Calculated properties

According to DFT (LDA), Hf$_{0.5}$Zr$_{0.5}$O$_{2}$ (Pca2₁) (film orientation (111), biaxial strain +2%, one Hf$_{16}$Zr$_{16}$O$_{64}$ SQS, switching path: uniform, via Pbcm, oxygen through the cation planes) (remark: not checked against measurements) has a transition-state energy for polarization switching, relative to the initial polar state of 168.3 meV per formula unit and a spontaneous polarization P$_{s}$ (half the switched charge along c) of 69.7 μC cm⁻².
At the HSE06 on r²SCAN+rVV10 geometries level, Zn/Zr co-substituted wurtzite AlN with cation-site fractions of 25% Zn and 25% Zr (unstressed, one Al$_{24}$Zn$_{12}$Zr$_{12}$N$_{48}$ SQS, uniform polarity inversion across the flat-layer hexagonal state) (remark: not checked against measurements) shows a transition-state energy for polarization switching, relative to the initial polar state of 118.2 meV per formula unit.
According to r²SCAN+rVV10, wurtzite Al0.83Sc0.17N with Ga on 50% of the cation sites (stress-free, one quasi-random Ga24Al16Sc8N48 cell, uniform polarization reversal through the layered hexagonal structure) (remark: not checked against measurements) has a transition-state energy for polarization switching, relative to the initial polar state of 285.2 meV per formula unit and a total energy change on polarization reversal with the dopant configuration frozen of 1.4 meV per formula unit.
At the DFT (r2SCAN) level, polar orthorhombic (Pca21) HfO2 with Si on 6.25% of the cation sites (stress-free, one quasi-random Hf30Si2O64 cell, uniform polarization reversal with the polar and spacer layers swapping roles) (remark: not checked against measurements) shows a transition-state energy for polarization switching, relative to the initial polar state of 20.9 meV per formula unit, a total energy change on polarization reversal with the dopant configuration frozen of -3.2 meV per formula unit and a spontaneous polarization P$_{s}$ (half the switched charge along c) of 38.1 μC cm⁻².
According to DFT (r2SCAN), the polar Pca2₁ phase of HfO$_{2}$ with 6.25 cat.% La and compensating vacancies on 1.56% of O sites (zero pressure, single Hf$_{30}$La$_{2}$O$_{63}$ SQS realization, uniform (no nucleation or domain walls) switching via Pbcm with through-plane O displacement past the cations) (remark: not checked against measurements) has a transition-state energy for polarization switching, relative to the initial polar state of 164.4 meV per formula unit, a total energy change on polarization reversal with the dopant configuration frozen of 6.3 meV per formula unit and a spontaneous polarization P$_{s}$ (half the switched charge along c) of 67.7 μC cm⁻².
According to HSE06 on r²SCAN+rVV10 geometries, HfO$_{2}$ (Pca2₁) (biaxial strain +3% in the (011) film plane, domain-wall-free switching through Pbcm with oxygen anions penetrating the cation planes) (remark: not checked against measurements) has a transition-state energy for polarization switching, relative to the initial polar state of 199.3 meV per formula unit.
At the r²SCAN+rVV10 level, polar orthorhombic (Pca21) Hf0.5Zr0.5O2 with Ge on 9.38% of the cation sites (stress-free, one quasi-random Zr15Hf14Ge3O64 cell, uniform polarization reversal with oxygen crossing the cation planes, through Pbcm) (remark: not checked against measurements) shows a transition-state energy for polarization switching, relative to the initial polar state of 175.3 meV per formula unit, a total energy change on polarization reversal with the dopant configuration frozen of -0.9 meV per formula unit and a spontaneous polarization P$_{s}$ (half the switched charge along c) of 82.5 μC cm⁻².
At the HSE06 on r²SCAN+rVV10 geometries level, the polar Pca2₁ phase of HfO$_{2}$ with 6.25 cat.% Al and compensating vacancies on 1.56% of O sites (biaxially strained (-2%) (111) film, single Hf$_{30}$Al$_{2}$O$_{63}$ SQS, coherent polarization reversal by exchange of the polar and nonpolar spacer layers) (remark: not checked against measurements; the polar phase is strongly distorted; the saddle didn't fully converge; the band's highest image may be no saddle) shows a transition-state energy for polarization switching, relative to the initial polar state of 17.9 meV per formula unit.
According to DFT (r2SCAN), polar orthorhombic (Pca21) ZrO$_{2}$ with C on 3.12% of the cation sites (no applied stress, one quasirandom Zr$_{31}$CO$_{64}$ supercell, lowest-energy route found for polarity inversion of 32 f.u., path unconstrained) (remark: not checked against measurements) has a transition-state energy for polarization switching, relative to the initial polar state of 58.8 meV per formula unit.
According to HSE06 on r²SCAN+rVV10 geometries, wurtzite-structure GaN with 8.33% of its cation sites occupied by Sc (biaxially strained (-2%) (0001) film, single Ga$_{44}$Sc$_{4}$N$_{48}$ SQS, coherent polarization reversal through the layered hexagonal phase) (remark: not checked against measurements) has a transition-state energy for polarization switching, relative to the initial polar state of 613.3 meV per formula unit.
At the r²SCAN+rVV10 level, HfO$_{2}$ in its polar orthorhombic Pca2₁ form with Ce replacing 12.5% of the cations, the dopants placed on neighbouring sites (zero stress, Hf$_{28}$Ce$_{4}$O$_{64}$ supercell, homogeneous switching via Pbcm with O atoms crossing the cation planes) (remark: not checked against measurements) shows a transition-state energy for polarization switching, relative to the initial polar state of 162.0 meV per formula unit, a total energy change on polarization reversal with the dopant configuration frozen of 0.0 meV per formula unit and a spontaneous polarization P$_{s}$ (half the switched charge along c) of 71.5 μC cm⁻².
At the r²SCAN+rVV10 level, Zn/Zr co-substituted wurtzite AlN with cation-site fractions of 4.17% Zn and 4.17% Zr (unstressed, one Al$_{44}$Zn$_{2}$Zr$_{2}$N$_{48}$ SQS, uniform polarity inversion across the flat-layer hexagonal state) (remark: not checked against measurements) shows a transition-state energy for polarization switching, relative to the initial polar state of 208.8 meV per formula unit, a total energy change on polarization reversal with the dopant configuration frozen of 2.8 meV per formula unit and a spontaneous polarization P$_{s}$ (half the switched charge along c) of 131.1 μC cm⁻².
According to r²SCAN+rVV10, wurtzite-structure Al$_{0.83}$Sc$_{0.17}$N with 4.17% of its cation sites occupied by Y (unstressed, one Al$_{38}$Sc$_{8}$Y$_{2}$N$_{48}$ SQS, uniform polarity inversion across the flat-layer hexagonal state) (remark: not checked against measurements) has a transition-state energy for polarization switching, relative to the initial polar state of 161.0 meV per formula unit and a total energy change on polarization reversal with the dopant configuration frozen of 0.9 meV per formula unit.
According to HSE06 on r²SCAN+rVV10 geometries, Al–Y co-doped polar o-phase ZrO$_{2}$ (Pca2_1) with Al on 3.12% and Y on 3.12% of cation sites, compensated by vacancies on 1.56% of O sites (fully relaxed, one Zr$_{30}$AlYO$_{63}$ SQS, uniform switching through the tetragonal P4_2/nmc structure) (remark: not checked against measurements) has a transition-state energy for polarization switching, relative to the initial polar state of 22.9 meV per formula unit.
According to DFT (LDA), Mg-substituted wurtzite Al$_{0.75}$Sc$_{0.25}$N, 6.25% on cation sites, with 2.08% of N sites vacant to compensate (unstressed, one Al$_{33}$Sc$_{12}$Mg$_{3}$N$_{47}$ SQS, uniform polarity inversion across the flat-layer hexagonal state) (remark: not checked against measurements) has a transition-state energy for polarization switching, relative to the initial polar state of 57.3 meV per formula unit and a total energy change on polarization reversal with the dopant configuration frozen of 8.1 meV per formula unit.
At the HSE06 on r²SCAN+rVV10 geometries level, polar orthorhombic (Pca21) ZrO2 with Al on 6.25% of the cation sites and compensating vacancies on 1.56% of the O sites ((001) film at -3% biaxial strain, one quasi-random Zr30Al2O63 cell, uniform polarization reversal through the tetragonal structure) (remark: not checked against measurements) shows a transition-state energy for polarization switching, relative to the initial polar state of 56.8 meV per formula unit.